Simulation summary

interstitial H in amorphous In-Ga-Zn oxide (In:Ga:Zn = 1:4:1), charge +1, as a hydroxyl whose O is bonded to Ga at 1.93 Å, Ga at 1.98 Å, with the next O 1.6 Å from H | r²SCAN (remark: a learned potential made the glass; this method's wavenumbers just missed their lab check) | ν_O-H (harmonic) 2992 1/cm | R_O-H 1.003 Å | q_Bader(H) 0.63 e
wurtzite gallium nitride, Al(Ga)-F(i), in its lowest form at each charge | DD-r2SCAN (remark: not checked against measurements) | defect relaxation volume in charge state +1 at EF = E_VBM 9.1 Å^3 | ΔV_rel (q = +1, EF = EC) 15.1 Å^3 | change in formation energy per unit tensile biaxial strain in the (001) plane for charge state +1 with the Fermi level at the valence band maximum -76 meV/% | strain derivative of the defect formation energy for uniaxial stress along [100] (tensile strain positive), charge state +1, EF at the VBM, minimum over defect orientations -31 meV/% | strain coefficient of the formation energy (tension positive) for uniaxial loading along [100] with free lateral relaxation, most positive over orientations, charge +1, Fermi level at EV -14 meV/%
amorphous SiBCN with 8% H (modelled as Si28B24N54C8H10), reaction B-C + HF → B-F + H-C of one molecule with one B-C bond, at one 1.59 Å bond picked for a low transition state, with the attacked B bonded to 2 N and 1 C, and the leaving C to 3 B and 1 Si at angles of 99°, 116° and 126° to the bond, with the molecule beside it, before it reacts | r2SCAN+rVV10 (remark: the glass is a bond-switching model) | Bader charge on the attacked B atom 2.14 e | AIM charge on the departing carbon atom -2.57 e | Bader charge of the molecule-derived F -0.82 e | net atomic charge of the transferred H from Bader analysis 0.74 e
Si(100)-2×1 surface saturated with H–Si–Si–OH dimers, all oriented the same way within a row, surface O atom (bonded to Si, and to Zr of the adsorbate; 0.1 Å above the adsorbate-free surface's top heavy atom) beside reacted ZrCp(NMe2)3 (turned into C11H24N3Zr (with H from the slab, on O)), coverage 0.85 per nm² | PBEsol ΔSCF on r2SCAN+rVV10 geometries (remark: its lab check passed, but had no case like this; other products may be lower) | oxygen 1s ionisation energy referred to the adsorbate-free surface's vacuum level after calibration against a single measured line 534.81 eV
polar o-ZrO2 with 12.5% of the cations replaced by Ti, stress-free, one quasi-random Zr28Ti4O64 cell, single domain, axis 1 the long one and 3 along the polarization as counted from fluorite | GGA-PBEsol (remark: not checked against measurements) | piezoelectric coefficient e33 -2.51 C/m2 | piezoelectric coefficient e31 -3.72 C/m2 | piezoelectric coefficient e32 -2.91 C/m2 | piezoelectric coefficient e15 -0.55 C/m2 | piezoelectric coefficient e24 0.75 C/m2
aqueous conversion of [Fe(C7H3NO4)(H2O)3]⁺ (distorted octahedral, sextet, ligand bound by 2 carboxyl O and 1 ring N) to [Fe(C7H3NO4)(H2O)4]⁺ (pentagonal bipyramidal, sextet, ligand bound by 2 carboxyl O and 1 ring N), balanced by liquid water; ligand, in any protonation state: dipicolinate | LC-ωPBE-D3(BJ)/SMD//B3LYP-D4 with no outer waters (remark: not checked against measurements) | standard Gibbs energy change at 25 °C 18.6 kJ mol⁻¹
gas-phase dissociative ionization e⁻ + Hf(NMe2)(OMe) → Hf(OMe) + NMe2⁺ + 2 e⁻ | ωB97M-V//ωB97X-D3(BJ) (remark: not checked against measurements; a ground state's spin is unsure; the ion is taken intact, though it has a lower isomer) | thermodynamic threshold energy at 0 K 12.63 eV
aluminum (Al) in Fm-3m, #225, freestanding nanowire (growth direction [100], diameter 2.35 nm), 109 atoms per repeat | r²SCAN | N_broken/N_bulk for bonds no longer than 3.38 Å in the ideal cut 12 % | fraction of undercoordinated atoms in the ideal bulk-cut structure 37 %
first transition state in the aqueous oxidation of the Si-Si bond of SiH2(OH)-Si(SiH3)3 (a cluster model of silicon) by peracetic acid, 3 further explicit waters, etchant at 1 mol/L, multistep oxidation; at this point: Si-O forms and H transfer | B3LYP-D4/C-PCM | length of the Si–Si bond to the leaving group 2.354 Å | imaginary frequency (absolute value) 328 1/cm | length of the partially formed Si-O bond 2.214 Å | bond angle between the attacking and departing groups 82 °
dissociative electron attachment to gas-phase Co(SiH3)(CO)4 forming SiH3⁻ and Co(CO)4 | PBE0-D3(BJ)//ωB97X-D3(BJ) (remark: not checked against measurements; the double hybrid and the other functionals disagree) | thermodynamic threshold energy at 0 K 0.98 eV
amorphous In-Zn oxide (In:Zn = 1:1), O atom (neighbours Zn at 1.93 Å (which has 4 O), Zn at 1.99 Å (4 O), In at 2.10 Å (6 O), In at 2.24 Å (6 O)), defect-free, quenched sample 4, 1 eV broadening, energy scale calibrated to ZnO's measured peak | r2SCAN with half a core hole (remark: such values missed their lab check; a learned potential made the glass) | X-ray absorption onset E_onset at the O K edge (0.25 Mb criterion) 531.70 eV | intensity-weighted mean energy of the O K-edge absorption (528–548 eV) 538.85 eV | position of the 1st of 2 absorption peaks at the O K edge 534.8 eV | O K-edge absorption peak energy (2nd of 2 peaks) 539.1 eV
surface step Co(PF3)(ads) → Co(ads) + PF3(ads) on CoAl(110) with mixed Al/Co termination | optB88-vdW//rev-vdW-DF2 (remark: this method puts whole depositions too far uphill; the program warned about an electronic state) | reaction energy at infinite separation of the adsorbed species -0.66 eV
hafnium nitride (HfN) in Fm-3m, #225, zinc diffusion via vacancies, on Hf's site, paired with a vacancy of Hf | optB86b-vdW on r2SCAN geometries (remark: not checked against measurements) | vacancy–solute binding energy, positive for attraction 0.11 eV
m-Hf0.25Zr0.75O2 (space group P21/c) with uncompensated oxygen vacancies at 4.69% of oxygen sites, stress-free, one quasi-random Zr24Hf8O61 cell | HSE (remark: not checked against measurements) | computed Eg (counting any defect levels) 1.57 eV
a-SiO2 with a surface OH coverage of 4.1 per nm², reaction AlMe2(OiPr) → AlC4H10O* + CH3* (AlMe2(OiPr) = isopropoxodimethylaluminium), 1.45 nm² cell | HSE06-D3(BJ)//r2SCAN+rVV10 (remark: r2SCAN+rVV10 missed its lab check on barriers; one patch of a glass that a learned potential made; the adsorbed and transition states count from slightly different forms of the surface; the slab has a lower form) | activation energy from the adsorbed state 3.63 eV
bond scission of adsorbed CH3NCN that gives CH3N* and CN* on the Si-terminated (111) surface of CoSi2 | harmonic transition-state theory on optB88-vdW//rev-vdW-DF2 (remark: the same calculation in rev-vdW-DF2 missed its lab check on barriers) | log10 k_fwd (s⁻¹) at 200 °C 4.1 | log10 k_fwd (s⁻¹) at 300 °C 5.5 | log10 k_fwd (s⁻¹) at 400 °C 6.5 | log10(k_rev/s⁻¹) at 300 °C, per site at unit coverages 8.1
aqueous Si–N bond cleavage in Si(NH2)F2-NHSiH3 (Si3N4 cluster model) by H2O with the assistance of H3PO4, 3 further explicit waters, etchant at 1 mol/L, an alternative to the lowest path found, associative path | PBE0-D3(BJ)/SMD//B3LYP-D4 (remark: this method missed its lab check; ωB97M-V's Si-N barriers are far below those from measured etch rates) | Gibbs free energy barrier at 25 °C (largest rise from the reactants or any preceding minimum) 46.7 kJ mol⁻¹
amorphous In2O3, In atom (neighbours O at 2.03, 2.05, 2.15, 2.20 and 2.22 Å; nearest metal In at 3.12 Å; 2.31 Å from the defect) at an O vacancy (charge +2; the missing O was bonded to 4 In; nearest metals In at 1.9 Å, In at 2.3 Å, In at 2.6 Å, In at 2.8 Å and In at 3.0 Å) | HSE06 on r2SCAN geometries (remark: such values missed their lab check, which had only other elements; a learned potential made the glass) | nuclear quadrupole interaction constant C_Q(¹¹⁵In) 247 MHz | ηQ 0.86
ZnPdY in P-62m, #189, r2SCAN structure | r2SCAN + spin-orbit coupling + Boltzmann transport with a constant mean free path (remark: the same calculation in r2SCAN missed its lab check; so anisotropic that a polycrystal's value can lie far from the mean) | single-band carrier concentration at 295 K from the absolute value of the mean RH 5.20 ×10²² cm⁻³ | μH/λ at 295 K (mean free path λ in nm) 0.825 cm²/Vs
polar o-ZrO2 co-doped on the cation sublattice with Y (3.12%) and Nb (3.12%), stress-free, one quasi-random Zr30YNbO64 cell | r2SCAN+rVV10 | mean atomic charge of Y from Bader analysis 2.25 e | mean atomic charge of Zr from Bader analysis 2.69 e | mean atomic charge of Nb from Bader analysis 2.88 e | mean atomic charge of O from Bader analysis -1.34 e
As2Se3 with an amorphous structure, reaction As-Se + H2O → As-OH + H-Se of one molecule with one As-Se bond, at one 2.52 Å bond picked for a low transition state, with the attacked As bonded to 3 Se, and the leaving Se to 2 As at an angle of 87° to the bond | r2SCAN on r2SCAN+rVV10 geometries (remark: not checked against measurements; a learned potential made the glass; includes a lasting rearrangement of the glass) | pre-reaction complex (PRC) formation energy from the free gas molecule and the empty glass host 0.04 eV
amorphous In-Ga-Zn oxide (In:Ga:Zn = 3:1:2), O atom (bonded to 3 In and 1 Zn at 2.07 to 2.31 Å), defect-free, quenched sample 2 | r2SCAN with semicore states (remark: such values missed their lab check; a learned potential made the glass; the sign means little, as η is near 1) | C_Q(¹⁷O) -2.51 MHz
clean ruthenium (0001) surface, reaction Ru(tmm)(CO)3 → C7H5O3Ru* + H* (by C-H scission; Ru(tmm)(CO)3 = tricarbonyl(trimethylenemethane)ruthenium) at a full inhibitor layer of butanethiol (bound by BuSH → C4H9S* + ½ H2; 5.7 per nm²), less one molecule per cell,, 1.57 nm² cell | rev-vdW-DF2//r2SCAN+rVV10 (remark: not checked against measurements; an unconfirmed saddle) | transition-state energy relative to the separated reactants 0.90 eV | activation energy from the adsorbed state 1.36 eV | shift of the transition-state energy by the inhibitor, inhibited less uninhibited surface, each at its best site 3.93 eV
spinel Zr2CuS4, r2SCAN structure | r²SCAN | specific Sharvin conductance, (001) plane 0.318 ×10¹⁵ S/m² | specific Sharvin conductance, (110) plane 0.343 ×10¹⁵ S/m² | specific Sharvin conductance, (111) plane 0.353 ×10¹⁵ S/m²
cyclo[C(CH3)CH2CH2CHCH] adsorbed on Sc/Si-terminated ScSi(010) (axes c < a < b) | RPBE//rev-vdW-DF2 (remark: the same calculation in rev-vdW-DF2 missed its lab check; the program warned about an electronic state) | E_f (vs. CH4(g), H2(g)) 6.28 eV
hydroxylated α-Al2O3(0001) surface with 15.3 bridging OH groups per nm², band of the antisymmetric Si-C stretch of CH3 bonded to Si (mixed with the rock of CH3 bonded to Si; 2 modes per cell) at the reacting site after the step O-H* + SiMe3(NMe2) → O-SiMe3* + HNMe2, 1.4 nm² cell | r2SCAN+rVV10 (remark: the product may have lower forms) | mean length of the bonds involved in the stretch 1.879 Å | Cartesian spring constant between the bonded atoms along the internuclear axis 14.0 eV/Å² | contrib. of named motion to band 43 %
SiF4 on the silicon-terminated (021) surface of C49-phase TiSi2 (lattice parameters a < c < b) | r2SCAN+rVV10//rev-vdW-DF2 (remark: the same calculation in rev-vdW-DF2 missed its lab check on binding energies) | harmonic Gibbs free energy of adsorption at 10 Pa and 200 °C 0.85 eV | harmonic Gibbs free energy of adsorption at 10 Pa and 300 °C 1.06 eV | harmonic Gibbs free energy of adsorption at 10 Pa and 400 °C 1.26 eV
splitting of chemisorbed SiH3Cl into adsorbed SiH3 and a chlorine adatom on Si-terminated NbSi2(10-12) | rev-vdW-DF2 | Si–Cl distance in the transition state, breaking bond 2.53 Å | imaginary frequency of the transition state (magnitude, rigid slab) 115 1/cm | net QTAIM charge on the adsorbate in the transition state -0.86 e | ZPE correction to Ea,fwd -0.02 eV
gas-phase dissociative ionization e⁻ + SnF4(PMe3) → SnF3(PMe3) + F⁺ + 2 e⁻ | r2SCAN-D4//ωB97X-D3(BJ) (remark: not checked against measurements) | thermodynamic threshold energy at 0 K 22.39 eV
aqueous conversion of [In(C2H7NO)2(H2O)2]³⁺ (octahedral, singlet, ligand bound by 2 alcohol OH and 2 amine N, protonated at coordinated alcohol O ×2) to [In(C2H7NO)2(H2O)4]³⁺ (octahedral, singlet, ligand bound by 2 amine N, protonated at alcohol O ×2), balanced by liquid water; ligand, in any protonation state: ethanolamine | ωB97M-V/SMD//B3LYP-D4 with 12 explicit outer waters and a learned potential's vibrations (remark: not checked against measurements; unsure by about 10 kJ/mol) | standard Gibbs energy change at 25 °C 39.0 kJ mol⁻¹
Mn atom at a Σ9 [1-10] asymmetric tilt boundary with (111)/(-1-15) boundary planes in fcc Cu, most stable site, one solute atom per 1.00 nm² | r²SCAN | r_min(Mn–Cu) measured from the solute 2.55 Å | Mn solute charge from Bader analysis 0.74 e | Hirshfeld spin moment of the Mn solute 4.05 Bohr magnetons | Voronoi cell volume of the Mn solute 13.1 Å^3
the gas-phase dissociation SiF3(NCO) → SiF3 + NCO | B2GP-PLYP-D3(BJ)//ωB97X-D3(BJ) (remark: not checked against measurements) | D_0 5.55 eV